DFT results

Ga dangling-bond centre with two As and one O neighbours near the interface of Al2O3 and cation-terminated In0.5Ga0.5As(001), 0.5 Å into the In0.5Ga0.5As from interface 1, the upper cation-terminated (001) face of In0.5Ga0.5As against Al2O3, total charge 0, reaction: Ga-H + H2O → Ga-OH + H2 by HISS (remark: one path at one site in one model; not checked against measurements) => E_rel of the initial state (ref. charge-neutral passivated site alone and free H2O) -0.19 eV, transition state (TS) energy with the non-interacting neutral passivated defect and H2O gas molecule as the reference 1.03 eV